1. LiAg, (110) thin film, roughly 13 Å in thickness, outermost Li sites occupied by Hf: DFT (PBEsol) E_vac − EF 3.94 eV
2. CsCl-type LaZn: PBE+D4 average Fermi velocity 4.197 10⁵ m/s
3. ordered SnSe0.5S1.5, freestanding sheet: PET-OMat-S (machine-learned potential) (remark: doubtful: the cell and its end members may not have kept one structure) E_mix (reference: SnSe2 and SnS2 sheets of the same type) 5.071 meV per atom
4. rhombohedral PtTe(10-11) surface (space group R-3m), film 13.5 angstroms in thickness: DFT (PBEsol) (remark: doubtful) density of states N(E) averaged over approximately EF ± 0.2 eV 0.525 states/eV per atom
5. orthorhombic yttrium chromite(001) surface, film 7.8 angstroms in thickness: DFT-LDA (remark: not the ground state) maximum site-projected spin moment 2.905 μB
6. tetragonal ScZrCu2Si4 (space group P4mm): DFT (PBEsol) density of states N(E) averaged over approximately EF ± 0.4 eV 0.446 states/eV per atom
7. orthorhombic Pt3Si2 (space group Cmcm): PW91 (remark: doubtful: it includes the strain energy of another functional's geometry) enthalpy of formation -0.62 eV per atom
8. rhombohedral ordered ZnS0.5Se0.5 (space group R3m): HSE06@PBE theoretical Eg^dir 2.598 eV
9. rhombohedral Pt3NiAl4 (space group R3), neutral point defect H_i, 32 atoms/cell: DFT (PBEsol) density of states N(E) averaged over approximately EF ± 0.4 eV 0.143 states/eV per atom
10. monoclinic Ga2AlAs3 (space group Cm), neutral point defect Al_Ga, 30-atom host supercell, chemical potentials taken from the elemental phases: DFT (PBEsol) E_f -0.24 eV
11. body-centered cubic niobium(001) surface, film 9.9 angstroms in thickness: DFT (PBE) theoretical VBM–CBM gap 0.00 eV; vs measured: bulk Nb (Im-3m): band gap = 0 eV (a metal, no gap)
12. monoclinic Si2CGe (space group Cm), neutral point defect V_C (site 2 of 3), 36 atoms/cell: DFT (PBEsol) mean radial displacement of the defect's first coordination shell (positive outward) -0.087 Å, maximum change in position of a host atom 0.523 Å